r2SCAN meta-GGA gives the (101) facet of tristrontium silicate (Sr3SiO5) (#140) (remark: may be polar) a surface energy of 1.38 J/m².
r2SCAN meta-GGA predicts that the (20-21) facet of Ac3Pt5 (#189) has a surface energy of 1.06 J/m².
r2SCAN meta-GGA predicts that the (001) facet of ScPt5Ge (#123) has a surface energy of 1.61 J/m².
r2SCAN+U+rVV10 predicts that the (010) facet of calcium manganite (CaMnO3) (#62) (remark: may be polar) has a surface energy of 1.67 J/m².
r2SCAN meta-GGA predicts that the (105) surface of PbY2O2 (I4/mmm) has a surface energy of 1.00 J/m².
r2SCAN meta-GGA gives the (010) facet of BaZn2O3 (#63) a surface energy of 0.82 J/m².
r2SCAN+U predicts that the (103) facet of ZnFeCrO4 spinel (#74) (remark: may be polar) has a surface energy of 1.61 J/m².
r2SCAN meta-GGA predicts that the (110) facet of MnCoP2 (#26) has a surface energy of 1.26 J/m².
r2SCAN meta-GGA gives the (11-2) surface of Cu2CdSiSe3S (Cm) a surface energy of 0.45 J/m².
r2SCAN meta-GGA predicts that the (111) facet of V2TcRu (#225) has a surface energy of 3.08 J/m².
r2SCAN+rVV10 gives the (11-1) surface of Ag2HgGeSeS3 (Cm) (remark: perhaps lowered by a distortion) a surface energy of 0.45 J/m².
r2SCAN meta-GGA predicts that the (101) facet of Mn5Sn7 (#107) has a surface energy of 0.71 J/m².